DFT results

monoclinic C<sub>23</sub>H<sub>15</sub>BrO (space group P2<sub>1</sub>, monoclinic)
functional: r2SCAN+rVV10
number of electrons in occupied 4p states per Br atom: 5.0
centroid of the occupied Br 4p PDOS (E<sub>VBM</sub> = 0): -3.07 eV

MnFeRuGe (space group F-43m)
functional: r2SCAN
number of electrons in occupied 3d states per Mn atom: 5.7
occupied Mn 3d band centre relative to E<sub>F</sub>: -2.66 eV
number of electrons in occupied 3d states per Fe atom: 6.9
occupied Fe 3d band centre relative to E<sub>F</sub>: -2.06 eV
number of electrons in occupied 4d states per Ru atom: 7.6
occupied Ru 4d band centre relative to E<sub>F</sub>: -2.89 eV

orthorhombic Mg<sub>3</sub>Ga<sub>11</sub> (space group Immm, orthorhombic)
functional: r2SCAN
number of electrons in occupied 4s states per Ga atom: 1.2
occupied Ga 4s band centre relative to E<sub>F</sub>: -6.11 eV
number of electrons in occupied 4p states per Ga atom: 2.2
occupied Ga 4p band centre relative to E<sub>F</sub>: -4.03 eV

monoclinic BaIn<sub>2</sub>F<sub>8</sub> (space group C2/m, monoclinic)
functional: r2SCAN
number of electrons in occupied 5p states per Ba atom: 5.9
centroid of the occupied Ba 5p PDOS (E<sub>VBM</sub> = 0): -8.41 eV
number of electrons in occupied 5s states per In atom: 0.4
centroid of the occupied In 5s PDOS (E<sub>VBM</sub> = 0): -4.44 eV
number of electrons in occupied 5p states per In atom: 0.5
centroid of the occupied In 5p PDOS (E<sub>VBM</sub> = 0): -2.88 eV